First-principles data

* SiCl adsorbed on W(110), lateral cell area: 1.14 nm²: rev-vdW-DF2 (remark: at best metastable in rev-vdW-DF2; a forced packing, past saturation; lies above a mixture of thinner and denser layers in rev-vdW-DF2) WF at 11.4 per nm² 4.80 eV, Δq$_{Bader}$ per adsorbate (mean, negative for electron gain) at 11.4 nm⁻² -0.12 e, WF at 13.2 per nm² 4.58 eV, Δq$_{Bader}$ per adsorbate (mean, negative for electron gain) at 13.2 nm⁻² -0.12 e
* α-cristobalite SiO$_2$(101) with 4.9 Q3 silanols per nm², etch step (*NH)3SiF + HF(g) + H2O(g) → (*NH)2SiF2 + *NH2 + H2O(g) (HF breaking the Si-N back bond, with H2O as the proton's relay; NH in place of three of the site's O neighbours), A = 1.63 nm² per surface cell: transition-state theory on RPBE//r2SCAN+rVV10 (remark: r2SCAN+rVV10 missed its lab check on barriers; a lower path may exist) log10 of the first-order rate constant in s⁻¹ for reaction of the adsorbed reactant at 25 °C -12.3, log10 of the first-order rate constant in s⁻¹ for reaction of the adsorbed reactant at 250 °C -2.2, log10 of the first-order rate constant in s⁻¹ for reaction of the adsorbed reactant at 600 °C 3.2